Computed values

formula, symmetry, system, functional, remark, result
"Si0.5Ge0.5(100)-(2×1), with one H on each dimer atom", -, "C atom (in C6H18N3Sn; bonded to 3 H and N; one of 6 alike) of reacted Sn(NMe2)4 (split into C6H18N3Sn (on Ge) and C2H6N (on Si)), coverage 0.82 per nm²", r2SCAN+rVV10, one random arrangement of the alloy; other products may be lower, distance from C to its nearest bonded H neighbour 1.09 Å; distance from C to its farthest bonded H neighbor 1.10 Å; carbon–nitrogen bond length 1.46 Å; height relative to the topmost heavy atom of the surface before adsorption 3.4 Å
gas-phase EI fragmentation pathway SF3Cl + e⁻ → SF2Cl + F⁺ + 2e⁻, -, -, PBE0-D3(BJ)//ωB97X-D3(BJ), not checked against measurements, reaction threshold energy from thermochemistry at 0 K 21.02 eV
"Mg_Ir in IrSi(011) (Si-terminated, site depth 0.6 Å)", -, "lattice parameters b < a < c, Mg moves off the lattice site on relaxation", r2SCAN+rVV10 on rescaled rev-vdW-DF2 geometries, the same calculation in rev-vdW-DF2 missed its lab check on pure metals, substitutional energy of Mg at the Ir site (μ_Mg and μ_Ir from the pure solids) 0.13 eV; energy of the impurity at this site relative to the same kind of site 3.5 Å deep (negative means more stable here) -0.49 eV
"thermal ALD of CuAl2 on Al-terminated θ-CuAl2(001) from Cu(acac)2, then AlCl3, then H2", -, "doses: 10 Pa for 2 s then 100 Pa for 10 s then 100 Pa for 10 s, with 5 s purges, acac: acetylacetonate", a mean-field microkinetic model on r2SCAN+rVV10//rev-vdW-DF2 (worse than guessing on published processes), "this model missed its lab check; the precursor already loosens a ligand as it lands; the model has no sink for the precursor's carbon, so any that stays limits growth; saturation is unsure, as dense layers rebuild the surface; no growth of CuAl2, with solid Al2O3 favoured; that may be false, as this functional puts deposition too far uphill; not yet steady", net Al GPC at 100 °C 0.00 atoms/nm²; net Cu GPC at 100 °C 0.00 atoms/nm²
amorphous SiO2 film surface with an areal OH density of 4.1/nm², -, "reaction O-H* + AlCl3 → O-AlCl2* + HCl, at a gas pressure of 10 Pa, in a 1.45 nm² simulation cell", transition-state theory on ωB97M-V//r2SCAN+rVV10, r2SCAN+rVV10 missed its lab check on sticking probabilities; one patch of a glass that a learned potential made; the adsorbed and transition states count from slightly different forms of the surface; the slab has a lower form, "Arrhenius activation energy E_a with the adsorbed state as initial state, T = 250 °C 0.65 eV; log k (base 10, k in s⁻¹) for the surface reaction from the adsorbed state at 250 °C 5.5"
W_4 on ML 1T-PtSe2, -, "most stable configuration found, no reaction with the surface", HSE06+D3(BJ)//r2SCAN+rVV10, the same calculation in r2SCAN+rVV10 missed its lab check; includes a reaction with the surface; rests on an intact structure that is metastable against reacting with the surface, energy gain per atom on clustering of isolated adatoms (positive if clustering is favourable) -1.84 eV
Mn at the Σ3 (111)[1-10] symmetric tilt grain boundary (coherent twin) in fcc Cu, -, 1.51 solute atoms per nm², PBEsol, the same calculation in r2SCAN missed its lab check; the solute's site lies off the boundary plane, "E_seg at the most stable site (reference: most stable site in bulk Cu, negative = bound) 0.02 eV"
δ-Ni3Sb, -, a < b setting, r2SCAN + Boltzmann transport, this method missed its lab check, "electrical resistivity due to phonon scattering at 373 K, current along a 11.4 μΩ cm; b-axis phonon-limited resistivity at 373 K 19.3 μΩ cm; ρ_ph along the c axis at 373 K 14.8 μΩ cm; phonon-limited electrical resistivity at 373 K, averaged over directions 14.5 μΩ cm"
bare amorphous HfO2 surface, -, "reaction [C4H9S]* + MoO2Cl2 → Cl* + [C4H9S]MoO2Cl at a full inhibitor layer of butanethiol (bound by BuSH → C4H9S* + H*; 0.8 per nm²), at a gas pressure of 10 Pa, in a 1.19 nm² simulation cell", transition-state theory on rev-vdW-DF2//r2SCAN+rVV10, not checked against measurements; in the adsorbed product the ligand only bridges to the surface; one patch of a glass that a learned potential made; with estimated vibrations, "Arrhenius desorption energy E_des of the gaseous product, T = 400 °C 1.15 eV; log10[k_des(product) (s⁻¹)] at 400 °C 11.6"
adsorbate-free Ir (111) facet, -, "C atom (bonded to O and 2 C, and to Ir of the surface; C-O 1.39 Å, C-C 1.49 to 1.53 Å, C-surface Ir 2.15 Å) of intact adsorbed hexafluoroacetylacetone (enol), adsorbed at a surface density of 0.98 × 10¹⁴ per cm²", RPBE ΔSCF on r2SCAN+rVV10 geometries, "its lab check passed, but had no case like this", "C 1s core-level binding energy (CLBE, Fermi-level reference, aligned to one measured peak) 285.38 eV"
"NiCp2 adsorbed on Si(100)-(2×1), with one H on each dimer atom", -, "intact molecule, surface coverage 0.85 nm^-2", HSE06-D3//r2SCAN+rVV10, "not checked against measurements; at best metastable, as a reacted form is lower in r2SCAN+rVV10", "energy of adsorption, negative when adsorption is favorable -0.60 eV"
oxidation of the Si–Si bond in the silicon cluster model SiH(SiH3)2-SiH3 by HO2⁻ in aqueous solution, -, "reactants plus 3 explicit H2O, etchant conc. 1 M, multistep oxidative route", LC-ωPBE-D3(BJ)/SMD//B3LYP-D4, this method missed its lab check, "relative Gibbs energy of the pre-reactive complex (25 °C, separated reactants as zero) 27.2 kJ/mol; Gibbs free energy of the first transition state (Si-O bond formation) relative to the separated reactants at 25 °C 35.2 kJ/mol; ΔG(INT) vs. separated reactants (bond intact, 25 °C) 20.8 kJ/mol; ΔG(TS2) vs. separated reactants (Si–O formation, Si–Si and O–O scission, H transfer, 25 °C) 62.6 kJ/mol; ΔG of the product complex vs. separated reactants (25 °C) -470.0 kJ/mol"
aqueous [HfCl2(H2O)5]²⁺ ion, -, "distorted pentagonal bipyramidal, singlet", ωB97M-V/SMD//B3LYP-D4 with no outer waters, -, IAO-derived charge on the hafnium atom 1.60 e; average IAO charge per Cl ligand -0.43 e; average H2O ligand charge (IAO) 0.25 e; IAO partial charge of the most positively charged hydrogen atom 0.459 e
alpha-Al2O3, -, "nickel-for-aluminum substitution (Ni_Al), charge state +1, free-carrier scattering neglected, defect concentration 1 × 10²⁰ cm⁻³, directionally averaged", HSE06 (partly with r2SCAN force constants) + T-matrix and Boltzmann transport, the same calculation in r2SCAN missed its lab check on dopants that give free carriers, lattice thermal conductivity κ_L at 300 K in the mass-only approximation for defect scattering 34.2 W/m·K
Si adatom on the terminating Si layer of I4/mmm-phase Pt2Si(110), -, "unreconstructed surface, lowest-energy termination", r2SCAN, not checked against measurements, "Vineyard attempt frequency along [-110] 0.57 THz; ν_imag at the saddle point (magnitude), along [-110] 2.4 THz"
"H in the Σ = 5 (210) symmetric tilt boundary of fcc Rh, tilt axis [001]", -, "at interstitial sites, 6.19 atoms nm⁻² of solute", PBEsol + Landauer transport, the same calculation in r2SCAN missed its lab check on pure metals' clean boundaries; may not be converged, Δγ_GB (specific resistance change from the clean GB) 0.008 fΩ m²; area-specific resistance 0.325 fΩ m²; mean electron reflection probability 43.2 %; Landauer conductance per unit area 1.329 ×10¹⁵ S/m²
Σ5 (310)[001] symmetric tilt grain boundary in bcc Fe, -, -, r2SCAN, not checked against measurements; r2SCAN probably overstates its magnetism, work of separation 3.50 J m-2
4H-CSi, -, "zinc interstitial (Zn_i), 4H structure, charge state +2, orientationally averaged, electron-phonon scattering not included", r2SCAN + T-matrix and Boltzmann transport, this method missed its lab check on dopants that give free carriers; the defect's scattering is probably a little low, "κ_ph (T = 300 K, n_def = 1 × 10¹⁷ cm⁻³) 426 W/m·K; lattice thermal conductivity (LTC) with 1 × 10^18 defects/cm^3 at T = 300 K 408 W/m·K; lattice heat conductivity for 1 × 10¹⁹ defects per cubic centimeter at 300 K 324 W/m·K; lattice thermal conductivity (LTC) with 1 × 10^20 defects/cm^3 at T = 300 K 173 W/m·K"
cluster of 4 Pt atoms on a WS2 monolayer, -, "most stable configuration found, no reaction with the surface", PBEsol, the same calculation in r2SCAN+rVV10 missed its lab check; the program warned about an electronic state, E_b/n relative to isolated gas-phase atoms (positive = bound) 4.24 eV
gaseous AsH2, -, name: arsenic dihydride, ωB97M-V//ωB97X-D3(BJ), not checked against measurements, ionization energy without geometry relaxation 9.30 eV; vertical EA 1.17 eV; adiabatic electron affinity (AEA) 1.19 eV; anion VDE 1.18 eV
Al3Ti, I4/mmm, "V_Ti–O complex, O with 3 Al and 1 Ti neighbors", PBEsol on rescaled r2SCAN geometries, not checked against measurements, "vacancy trapping energy of interstitial oxygen neglecting zero-point energy (positive when trapping is favorable) 0.92 eV; trapping energy of interstitial oxygen at the vacancy (positive if trapping is favourable, including r2SCAN zero-point energy) 0.91 eV"
neutral P atom interacting with a neutral La atom in vacuum, -, "lowest-energy electronic solution found, classical scattering integral over the repulsive part of the pair potential, P impact on La at rest, energy as E_lab", scalar-relativistic r2SCAN, not checked against measurements, S_n at 122 eV 167 eV Å²; S_n at 367 eV 295 eV Å²; S_n at 1223 eV 480 eV Å²; S_n at 3669 eV 692 eV Å²
amorphous indium-zinc oxide (5:1 In:Zn), -, "O atom (bonded to 4 In; 2.84 Å from the defect) at interstitial H (charge +1; as a hydroxyl; nearest metals In at 2.6 Å, In at 2.7 Å, In at 2.7 Å, In at 2.8 Å and In at 3.0 Å)", LAK on r2SCAN geometries, such values missed their lab check; a learned potential made the glass, C_Q (e²qQ/h) of ¹⁷O -1.88 MHz
amorphous gallium-zinc oxide (1:1 Ga:Zn), -, "O atom (bonded to 2 Ga; to 2 Ga and 1 Zn without the defect; 1.69 Å from the defect) at interstitial H (charge -1; as a hydroxyl; nearest metals Zn at 2.3 Å, Ga at 2.3 Å, Ga at 2.5 Å, Ga at 3.2 Å and Zn at 3.3 Å)", r2SCAN, "not checked against measurements; a learned potential made the glass; it may ionize in a larger cell; metals trap two of the electrons, and in HSE06 such forms are almost never as stable as charge +1; includes a lasting rearrangement of the glass; without the cell's charged background, about 0.2 eV higher per unit of positive charge; with the core hole its sign may differ", "initial-state oxygen 1s core-electron binding energy minus its mean value in the film without defects -0.73 eV; O 1s binding energy shift without final-state effects, relative to the same atom in the absence of the defect -0.78 eV"
wurtzite AlN with 16.7% B on the cation sublattice, -, "(0001) film, biaxial strain ε = -3%, one quasi-random cation arrangement in an Al40B8N48 cell", r2SCAN, not checked against measurements, a-axis lattice constant 2.931 Å; c-axis length 4.948 Å
amorphous indium-zinc oxide (1:3 In:Zn), -, "O atom (bonded to 1 In and 3 Zn; 3.31 Å from the defect) at an O vacancy (charge 0; the missing O was bonded to 4 Zn; nearest metals Zn at 1.5 Å, Zn at 1.9 Å, Zn at 2.2 Å, Zn at 2.3 Å and Zn at 3.3 Å)", r2SCAN, such values missed their lab check; a learned potential made the glass; includes a lasting rearrangement of the glass, C_Q (e²qQ/h) of ¹⁷O 2.70 MHz; η_Q 0.20
neutral La atom interacting with a neutral Hf atom in vacuum, -, lowest of the calculated electronic states, scalar-relativistic r2SCAN, -, energy of the highest occupied orbital at an internuclear distance of 1.5 Å -2.68 eV; energy of the highest occupied orbital at an internuclear distance of 1.6 Å -2.78 eV; energy of the highest occupied orbital at an internuclear distance of 1.8 Å -2.87 eV; energy of the highest occupied orbital at an internuclear distance of 2 Å -2.59 eV; energy of the highest occupied orbital at an internuclear distance of 2.2 Å -2.95 eV; energy of the highest occupied orbital at an internuclear distance of 2.4 Å -2.96 eV
V_Si on the Si-terminated (210) surface of CsCl-type RuSi, -, "unreconstructed surface, lowest-energy termination", PBEsol + transition-state theory with r2SCAN vibrations, the same calculation in r2SCAN missed its lab check on pure metals' adatoms; this ideal face wouldn't be stable in equilibrium, "log10 of the defect diffusion coefficient in cm²/s at 300 °C perpendicular to [001] -21.8; log10 of the surface mass-transport diffusivity δD (cm³/s) at 100 °C across [001], stoichiometric crystal -45.4; log10 of the surface mass-transport diffusivity δD (cm³/s) at 300 °C across [001], stoichiometric crystal -32.8; log10 of the surface mass-transport diffusivity δD (cm³/s) at 400 °C across [001], stoichiometric crystal -29.3"
MoH(NH3)Cp2 adsorbed on Mo/N-terminated β-Mo2N(001), -, -, RPBE//rev-vdW-DF2, the same calculation in rev-vdW-DF2 missed its lab check, "formation energy relative to Mo(s), CH4(g), NH3(g) and H2(g) 12.67 eV"
bare C54-TiSi2(001), -, "F atom (in F4Mo; bonded to Mo; one of 2 alike) of reacted MoF6 (split into F4Mo (on Si and Ti) and 2 × F (on Ti)), coverage 0.64 per nm²", PBEsol ΔSCF on r2SCAN+rVV10 geometries, "not checked against measurements; the thin slab distorts; the surface is metastable, as it has a lower form; other products may be lower", F 1s XPS chemical shift referenced to F bonded to Mo in the free MoF6 molecule after addition of the adsorbate-free surface's work function -5.39 eV
non-crystalline HfSiO4, -, "reaction Hf-O + HCl → Hf-Cl + H-O of one molecule with one Hf-O bond, for a single site chosen for its low-energy transition state, bond length 1.99 Å, the Hf under attack bound to 5 O and the departing O to 1 Si and 1 Hf at 109° to that bond", r2SCAN+rVV10, a learned potential made the glass; the attacked bond doesn't fully break, ZPE correction to the TS energy (relative to the gas-phase molecule and the empty glass) 0.00 eV
MoSi2, I4/mmm, "C11b-type structure, isotropic in-plane tensile strain in (001), perpendicular lattice spacing optimized", r2SCAN, -, through-thickness strain at 0.8% equibiaxial strain -0.3 %; through-thickness strain at 2% equibiaxial strain -0.6 %; through-thickness strain at 4% equibiaxial strain -1.1 %; through-thickness strain at 6% equibiaxial strain -1.6 %; through-thickness strain at 8% equibiaxial strain -2.1 %; through-thickness strain at 10% equibiaxial strain -2.5 %